Computed values

Within PBE0-D3(BJ)/SMD//B3LYP-D4 with no outer waters, the aqueous equilibrium [TeCl5]⁻ + Cl⁻ ⇌ [TeCl6]²⁻ (remark: the same calculation in ωB97M-V/SMD missed its lab check; the method's mean absolute error on like measurements is 8.8 log units) is found to have a log10 of the stability constant at 25 °C of 6.9.

A tungsten substitutional on germanium (W$_{\mathrm{Ge}}$) in zinc-blende Ge$_{0.5}$Si$_{0.5}$ (chemically ordered model, uncharged defects at 1E20/cm³, 2 unpaired e⁻ per defect) was studied in HSE06 (partly with r²SCAN force constants) + T-matrix and Boltzmann transport (remark: the same calculation in r2SCAN missed its lab check; leaves out scattering by the defect's spin or reorientation; from a small supercell, whose images affect the defect strongly; the real, disordered material conducts heat much less well), where its lattice thermal conductivity κ$_L$ at room temperature for a boundary mean free path of 20 nm equals 7.53 W/m·K, its lattice thermal conductivity κ$_L$ at room temperature for a boundary mean free path of 100 nm equals 14.5 W/m·K and its lattice thermal conductivity κ$_L$ at room temperature for a boundary mean free path of 1000 nm equals 24.0 W/m·K.

Within r²SCAN with HSE06 band edges, tantalum at an interstitial site (Ta$_{\mathrm{i}}$) in β-molybdenum disilicide (using elemental reference phases for the atomic chemical potentials) (remark: an unsure finite-size correction; a lower state may be missing; the guest may have taken a host atom's site; not checked against measurements) is found to have a formation energy (E$_F$ = E$_g$/2) of 8.48 eV and a most stable charge state with the Fermi level at midgap of 1 e.

GaN in the layered hexagonal phase, with the layers constrained to be flat (epitaxial constraint: wurtzite-phase (0001), biaxial strain +1%) was studied in r²SCAN+rVV10 (remark: not checked against measurements), where its unit-cell parameter a equals 3.209 Å and its cell length c equals 4.949 Å.

Within PBEsol, wurtzite GaN with Lu on 8.33% of the cation sites ((0001) film at +3% biaxial strain, one quasi-random Ga44Lu4N48 cell) (remark: not checked against measurements) is found to have a longitudinal sound velocity v$_{33}$^D of 6.82 km/s.

The reaction SiH2Cl2(g) → SiHCl2* + H* (dissociative adsorption) at the two atoms of one dimer (bare Ge and bare Ge) on clean Ge(001)-2×1 (2.56 nm² cell) was studied in r²SCAN+rVV10 (remark: this method missed its lab check on barriers), where its surface reaction barrier from the adsorbed reactant, E$_{act}$ equals 0.49 eV, its ΔE$_{TS}$ with reactants at infinite separation as reference equals 0.05 eV, its activation energy of the reverse reaction equals 1.73 eV and its max(E$_j$ − E$_i$) over all states i and later states j of the reaction path equals 0.49 eV.

polar orthorhombic (Pca21) Hf$_{0.5}$Zr$_{0.5}$O$_2$ with Sn on 6.25% of the cation sites (Hf$_{15}$Zr$_{15}$Sn$_2$O$_{64}$ SQS (one configuration), (111) film, in-plane strain 0% biaxial, single domain, long axis labelled 1, polarization axis labelled 3 with its sense taken from the fluorite parent) was studied in LDA (remark: not checked against measurements), where its elastic constant C$_{44}$ equals 91 GPa, its elastic constant C$_{55}$ equals 93 GPa and its elastic constant C$_{66}$ equals 135 GPa.

Within optB88-vdW//rev-vdW-DF2, an atomic C adlayer on Si-terminated C49-TiSi$_2$(021) (a < c < b) (surface cell area 1.36 nm²) (remark: not checked against measurements; the surface itself rearranges; lies above a mixture of thinner and denser layers in rev-vdW-DF2) is found to have an E$_{form}$ per adsorbate (mean, 8.1 nm⁻², reference states CH$_4$(g), H$_2$(g)) of 1.80 eV.

Within harmonic transition-state theory on optB88-vdW//rev-vdW-DF2, SiI$_3$OC(CH$_3$)(CHC(CH$_3$)(O))* → SiI$_2$OC(CH$_3$)(CHC(CH$_3$)(O))* + I* on Ni/Si-terminated NiSi(111) (remark: the same calculation in rev-vdW-DF2 missed its lab check on barriers; a lower, chelated state may have been missed; the barrier may be too low, as DFT didn't follow the whole path) is found to have a log10 of the rate constant of the forward reaction in s⁻¹ at 200 °C of 11.5, a log10 of the rate constant of the forward reaction in s⁻¹ at 300 °C of 11.7 and a log10 of the rate constant of the forward reaction in s⁻¹ at 400 °C of 11.8.

The reaction NH3(g) → N(surface) + 3/2 H2(g) on N-covered Cu(111) at a coverage of 1.5 N atoms/nm², starting from the clean surface (0.66 nm² surface cell) was studied in rev-vdW-DF2//r²SCAN+rVV10 (remark: r2SCAN+rVV10 missed its lab check), where its average reaction energy from zero to this coverage equals 2.26 eV.

An O atom (bonded to 2 In and 1 Ga at 1.84 to 2.28 Å) in a-In–Ga–Zn–O with cation ratio In:Ga:Zn = 3:2:1 (no defects, quench #1) was studied in LAK on r²SCAN geometries (remark: such values missed their lab check; a learned potential made the glass), where its ¹⁷O C_Q equals 4.88 MHz.

B occupying a single Si vacancy 4.2 Å below the MnP-type RhSi(011) surface with Si termination (crystal axes b, a, c in order of increasing length) was studied in rev-vdW-DF2, where its vertical position of B above the clean surface's outermost atoms equals -4.28 Å, its B displacement from the ideal lattice site equals 0.08 Å, its B–Rh nearest-neighbour distance equals 2.29 Å, its B–Si nearest-neighbour distance equals 2.64 Å, its net charge on boron (Bader partitioning) equals 0.02 e and its largest atomic displacement in the host lattice equals 0.15 Å.